Calculated properties

Crystal, Space group, Method, Vibrational free energy (50 K) [meV/atom], Vibrational free energy (100 K) [meV/atom], Vibrational free energy (200 K) [meV/atom], Vibrational free energy (298 K) [meV/atom], Vibrational free energy (600 K) [meV/atom], Vibrational free energy (1000 K) [meV/atom]
ZnSiTeO6, "P-31c, No. 163", DFT-r2SCAN, 84, 83, 76, 64, -5, -151
La2Rh3Sn5, "Ibam, No. 72", DFT-r2SCAN, 22, 16, -9, -45, -202, -469
Sr2MnTaO6, "P2_1/c, No. 14", r²SCAN+U, 58, 56, 45, 26, -71, -257
C2H8ONI, "P-1, No. 2", r²SCAN+rVV10, 237, 235, 227, 216, 163, 59
NaCaAsO4, "Pnma, No. 62", DFT-r2SCAN, 67, 65, 56, 38, -51, -225
full-Heusler Fe2VSn, -, DFT-r2SCAN, 35, 33, 18, -8, -128, -347
Sr(NH2)2, "P2_1/c, No. 14", DFT-r2SCAN, 187, 185, 176, 160, 86, -56
Ba3SiO5, "I4/mcm, No. 140", DFT-r2SCAN, 57, 53, 37, 13, -99, -304
KAu(IO3)4, "P1, No. 1", DFT-r2SCAN, 61, 58, 44, 21, -84, -279
Tl2PaI2Cl4, "C2/m, No. 12", r²SCAN+rVV10, 15, 4, -34, -82, -276, -593
ZrP2S6, "P4_2/m, No. 84", DFT-r2SCAN, 50, 47, 33, 10, -99, -302
PbCu3V2O8Cl2, Ibam, DFT-r2SCAN, 60, 58, 45, 24, -78, -269
La3Ni4Ga2, "C2/m, No. 12", DFT-r2SCAN, 22, 15, -11, -48, -207, -478
TlHoS2, "R-3m, No. 166", r²SCAN+rVV10, 26, 19, -6, -43, -197, -462
Ba4ZrN4, P-1, DFT-r2SCAN, 39, 34, 14, -16, -148, -382
Na2TiO3, "C2/c, No. 15", DFT-r2SCAN, 64, 63, 54, 38, -48, -218
defect chalcopyrite CdAl2Te4, -, r²SCAN+rVV10, 27, 21, -5, -41, -194, -457
WMoSe2S2, P3m1, r²SCAN+rVV10, 45, 43, 30, 8, -100, -301
ordered Mg0.5Hg0.5Se, "P-4m2, No. 115", r²SCAN+rVV10, 25, 18, -9, -47, -206, -477
Sr2HoNbO6, "P2_1/c, No. 14", DFT-r2SCAN, 55, 53, 41, 20, -81, -272
SmBi2O4Br, "P4/mmm, No. 123", DFT-r2SCAN, 45, 42, 25, 0.0, -118, -332
Mg2ZnN2, "C2/m, No. 12", DFT-r2SCAN, 67, 65, 57, 41, -43, -210
BaSrAuN, "Cmcm, No. 63", r²SCAN+rVV10, 25, 17, -10, -48, -209, -482
BaAu2GeSe3S, P1, r²SCAN+rVV10, 24, 16, -12, -51, -213, -489